| Compound | Space group | System | Functional | Remark | Total magnetization of the cell [Bohr magnetons] | Largest local spin magnetic moment μ_spin [Bohr magnetons] |
|---|---|---|---|---|---|---|
| MgZnSSe | P3m1 | Sb substituting for S (next to 4 Zn), 1 in 12 | DFT-PBE | doubtful: the moment doesn't fit the electron count, so bands are partly filled on this k-mesh | 0.559 | 0.102 |